Simulation summary

r2SCAN gives MnCoSn4 (space group I422) an average atomic basin volume of manganese from Bader analysis of 13.3 Å^3, an average atomic basin volume of cobalt from Bader analysis of 14.5 Å^3 and an average atomic basin volume of tin from Bader analysis of 22.2 Å^3.
r2SCAN gives Pt₄Pd₃Ge (space group I4/mmm) an average atomic basin volume of palladium from Bader analysis of 14.1 Å^3, an average atomic basin volume of platinum from Bader analysis of 16.5 Å^3 and an average atomic basin volume of germanium from Bader analysis of 11.8 Å^3.